Computed values

When Ir on Ga's site in zinc-blende GaAs in F-43m (charge +1, 1 unpaired electron) is calculated with PBEsol (remark: rough, as its electronic state depends on the k-points), the minimum principal value of the onsite force-constant tensor Φii of the iridium atom is 16.2 eV/Å², the on-site IFC of Ir (intermediate axis) is 16.2 eV/Å² and the Ir self-force constant along the stiffest principal axis is 16.3 eV/Å².